compound & system & method & remark & result \\
\hline
Ti substituting for one Mo atom at a depth of 4.6 Å in Si-terminated hexagonal MoSi$_2$(10$\bar{1}$1) & - & RPBE on rescaled rev-vdW-DF2 geometries & the same calculation in rev-vdW-DF2 missed its lab check on pure metals & substitution energy of Ti for Mo relative to bulk Ti and bulk Mo -0.23 eV \\
substitutional As atom in the top layer of Mo(110) & - & BEEF-vdW on rescaled rev-vdW-DF2 geometries & the same calculation in rev-vdW-DF2 missed its lab check on pure metals & energy change on replacing one molybdenum atom with arsenic drawn from gaseous AsH$_3$ less 3/2 H$_2$, the removed atom going to solid molybdenum -2.41 eV; E$_{seg}$ (vs. equivalent site 4.4 Å deep, negative when this site is preferred) -2.13 eV \\
one tantalum atom incorporated on the titanium sublattice of C54-type TiSi$_2$ at 1.8 Å below the silicon-terminated (111) face & indexed with a < b < c & rev-vdW-DF2 & this method missed its lab check on pure metals; the clean surface is partly reconstructed & substitution energy of Ta for Ti relative to bulk Ta and bulk Ti 0.46 eV; E$_{seg}$ (vs. equivalent site 4.7 Å deep, negative when this site is preferred) 0.15 eV \\
Ru(10$\bar{1}$0) with one Ru atom 4.6 Å below the surface replaced by Pt & - & r2SCAN+rVV10 on rescaled rev-vdW-DF2 geometries & the same calculation in rev-vdW-DF2 missed its lab check on pure metals & substitution energy of Pt for Ru relative to bulk Pt and bulk Ru -0.08 eV \\